{"compound": "aluminum arsenide", "system": "interstitial hydrogen next to a tellurium dopant on an arsenic site (H_i–Te_As), charge 0, atom: Al with 1 H at 1.67 Å, 3 As at 2.43 Å and 1 Te at 3.13 Å, 1.7 Å from the defect", "method": "r2SCAN ΔSCF", "remark": "such values missed their lab check, which had only other elements; one k-point can split like atoms by about 0.3 eV", "binding-energy shift of the Al 2p photoemission peak from its position in the defect-free material [eV]": -0.35, "Al 2p BE shift due to initial-state effects, relative to the perfect lattice [eV]": -0.38, "ΔEB(Al 2p) due to final-state effects (vs. the pristine host) [eV]": 0.03}